Within MGGAC, a (001)-oriented surface of orthorhombic Pb3SeTe2 (Immm) (20.1 Å thick film) is found to have a VBM depth below vacuum of 5.0 eV.
Within DFT-LDA, a (11-20)-oriented surface of rhombohedral InCdSbS (R3m) (4.4 Å thick film) is found to have an EA of 3.7 eV.
A (11-20)-oriented surface of trigonal HgCd2SSe2 (P3m1) (10.6 Å thick film) was studied in r2SCAN+SOC (remark: doubtful: it includes the strain energy of another functional's geometry), where its specific surface energy equals 0.3 J/m2.
A neutral Nb antisite on the Al site (site 6 of 6) in monoclinic Al12Nb3Ta (P2/m) (supercell of 32 atoms) was studied in r²SCAN, where its mean radial displacement of the defect's first coordination shell (positive outward) equals 0.028 Å and its displacement d_max of the most displaced host atom equals 0.075 Å.
Cu substituting for Hg (site 2 of 2) in MgHg2ZnS4 (P3m1) (1 in 8) was studied in PBEsol+U (remark: doubtful: the moment doesn't fit the electron count, so bands are partly filled on this k-mesh), where its net μ_spin per cell equals 0.556 μB and its maximum local spin moment equals 0.117 μB.
The (100) surface of avogadrite (KBF4) (Pnma) (4.3 Å film) was studied in GGA-PBEsol, where its EA equals 1.2 eV.
A (010)-oriented surface of monoclinic CrTl2AgCl6 (C2/m) (6.9 Å thick film) was studied in r²SCAN (remark: doubtful: it includes the strain energy of another functional's geometry), where its specific surface energy equals 0.2 J/m2.
A (010)-oriented surface of monoclinic TlHClBr (Cm) (15.0 Å thick film) was studied in DFT-LDA, where its computed minimum direct energy gap equals 3.374 eV.
Within GGA-PBEsol, rhombohedral In5AsSb4 (R-3m) is found to have a DOS within ~0.2 eV of E_F of 0.594 states/eV per atom.
Within rVV10, a substitutional P impurity at the Te site (site 2 of 3) in monoclinic tantalum ditelluride (C2/m) (1 in every 18 substituted) (remark: doubtful: the cells may differ in a second way, such as a distortion that only some of them made, so their differences needn't come from the stated change) is found to have a DOS within ~0.4 eV of E_F of 0.425 states/eV per atom.
A (100)-oriented surface of tetragonal CuNiRhTa (I-4m2) (5.7 Å thick film) was studied in WC (remark: doubtful: it includes the strain energy of another functional's geometry), where its specific surface energy equals 3.0 J/m2.
Within DFT-LDA, a neutral Al vacancy in Sr2RuAlO6 (Fm-3m) (40-atom cell, from the pure elements) (remark: not the ground state; doubtful: it includes the strain energy of another functional's geometry) is found to have a formation enthalpy of 9.0 eV.